At the DFT (r2SCAN) level, a free-standing 0.44 nm diameter [10-10] nanowire of Pt2Al3 [P-3m1] (7 atoms per repeat, as Al4Pt3) (remark: partly reconstructed from the ideal cut) shows a mean change in bond length on relaxing from the ideal cut of -2.9 % and a largest distance between nuclei across the wire of 3.4 Å.
At the DFT (r2SCAN) level, an isolated [100] wire in vacuum, 0.45 nm in diameter, of ZrN (zirconium nitride) [Fm-3m] (6 atoms per unit cell, composition Zr3N3) (remark: magnetic here, unlike the bulk, perhaps spuriously) shows a mean change in bond length on relaxing from the ideal cut of -3.9 % and a largest distance between nuclei across the wire of 3.3 Å.
At the DFT (r2SCAN) level, a free-standing 1.54 nm diameter [001] nanowire of HfSi2 [Cmcm] (42 atoms per repeat, as Hf14Si28) (remark: partly reconstructed from the ideal cut) shows a mean change in bond length on relaxing from the ideal cut of 0.0 % and a largest distance between nuclei across the wire of 14.5 Å.
According to DFT (r2SCAN), a free-standing 0.42 nm diameter [001] nanowire of ZrSi2 [Cmcm] (3 atoms per repeat, as ZrSi2) (remark: magnetic here, unlike the bulk, perhaps spuriously) has a mean change in bond length on relaxing from the ideal cut of -8.9 % and a largest distance between nuclei across the wire of 2.7 Å.
At the DFT (r2SCAN) level, an isolated [001] wire in vacuum, 0.63 nm in diameter, of Al3Hf [I4/mmm] (D0₂₂ phase, 16 atoms per 1D unit cell, Al12Hf4) (remark: partly reconstructed from the ideal cut; magnetic here, unlike the bulk, perhaps spuriously) shows a mean change in bond length on relaxing from the ideal cut of 6.8 % and a largest distance between nuclei across the wire of 5.6 Å.